Computed values

Si(110) surface with all other sites capped by H, band of the Ge-H stretch of GeH3 bonded to Si (mixed with the Si-H stretch of SiH bonded to three Si; one mode per cell) at the reacting site before the step GeH3* → GeH* + H2(g) (at two bonded surface atoms (Si-GeH3 and Si-H)), 1.3 nm² cell by rev-vdW-DF2 (remark: not checked against measurements) → out-of-plane IR intensity per cell 7.8 km/mol
(101) surface of α-cristobalite SiO2 with 4.9 Q³ silanols/nm², band of the rock of CH3 bonded to O (2 modes per cell) at the reacting site after the step O-H* + Hf(MeCp)2Me(OMe) → O-Hf(MeCp)2(OMe)* + CH4, 1.6 nm² cell by DFT-PBEsol (remark: not checked against measurements; the product may have lower forms; rough, from few k-points) → absolute IR intensity A per cell (E ∥ surface, both directions summed) 13 km/mol